Task: estimate the r2SCAN result for Mn2 Np1 (space group No. 227).
Answer: position of the reflectivity dip 420 nm and dip reflectivity R_dip 51 %

Q: What does r2SCAN give for As1 S2 Sb1 Y4 (space group No. 10)?
A: The position of the reflectivity dip is 710 nm and the dip reflectivity R_dip is 20 %.

Q: What does r2SCAN+U+rVV10 give for K3Cu2Br7 (space group I4/mmm)?
A: The position of the reflectivity dip is 460 nm and the dip reflectivity R_dip is 1 %.

Task: estimate the r2SCAN result for C1 Fe1 Ru2 Sc1 (space group No. 123).
Answer: position of the reflectivity dip 460 nm and dip reflectivity R_dip 47 %

Task: estimate the r2SCAN result for Ga8 Ho3 Rh3 (space group No. 71).
Answer: position of the reflectivity dip 480 nm and dip reflectivity R_dip 48 %

Q: What does r2SCAN give for Ag2 Pd1 Sc1 (space group No. 59)?
A: The position of the reflectivity dip is 670 nm and the dip reflectivity R_dip is 44 %.

Task: estimate the r2SCAN+rVV10 result for La1 Se4 Y2 (space group No. 63).
Answer: position of the reflectivity dip 720 nm and dip reflectivity R_dip 12 %

Task: estimate the r2SCAN result for Ag1 Ba4 In1 (space group No. 123).
Answer: position of the reflectivity dip 440 nm and dip reflectivity R_dip 34 %

Task: estimate the r2SCAN result for EuPt4In (space group F-43m).
Answer: position of the reflectivity dip 740 nm and dip reflectivity R_dip 50 %

Task: estimate the r2SCAN result for Ag1 Ir1 Mg2 (space group No. 123).
Answer: position of the reflectivity dip 430 nm and dip reflectivity R_dip 49 %

Q: What does r2SCAN+rVV10 give for Ba1 Bi2 O1 Sc2 (space group No. 123)?
A: The position of the reflectivity dip is 700 nm and the dip reflectivity R_dip is 33 %.

Q: What does r2SCAN+rVV10 give for BaBiSb (space group Cmcm)?
A: The position of the reflectivity dip is 410 nm and the dip reflectivity R_dip is 33 %.